Calculated properties

r²SCAN on HSE06 geometries run on wurtzite GaN (P63mc), Mn on Ga's site next to O on N's site, charge 0, spin 5/2, about Cs symmetry, nucleus: Ga with 4 N at 1.91 to 1.97 Å, 3.19 Å from the atom with the most spin, mean of 2 alike finished: ⁶⁹Ga quadrupolar coupling constant C_Q = -7.87 MHz, Voronoi atomic spin population ρ = 0.009 electrons